Simulation summary

oxygen interstitial close to the amorphous HfO2/amorphous InGaZn4O7 interface, 0.5 Å into the amorphous InGaZn4O7 from interface 1, bonded to 2 O at charge +2, bonded to 2 Hf + 1 Zn at charge -2; HSE06 (remark: one site in one model; the defect moves or rebonds away from this site; its depth differs with its charge; this method missed its lab check); effective correlation energy U (charge +1) -1.23 eV; effective correlation energy U (charge 0) 1.79 eV
gas-phase dissociation SiMe3(OAc) → SiMe2(OAc) + CH3; CCSD(T)//ωB97X-D3(BJ) (remark: not checked against measurements); bond dissociation energy at 0 K 3.92 eV
α-Al2O3 in R-3c, Mg on Al's site next to Zr on Al's site, charge +1, spin 1/2, about C1 symmetry, nucleus: Al with 6 O at 1.81 to 2.01 Å, 1.84 Å from the atom with the most spin; HSE06; quadrupole coupling eQVzz/h of ²⁷Al -3.50 MHz; field-gradient asymmetry η 0.81; net spin on the atom (in its Voronoi cell) -0.009 electrons; net s spin on the atom (in its PAW sphere) -0.003 electrons; net p spin on the atom (in its PAW sphere) -0.005 electrons; net d spin on the atom (in its PAW sphere) -0.002 electrons
BCl3 adsorbed on low-cristobalite SiO2(101) with a surface Si–H density of 4.9 nm⁻², coverage 0.61 per nm², intact; rev-vdW-DF2//r2SCAN+rVV10 (remark: not checked against measurements); adsorption energy (negative if bound) -0.28 eV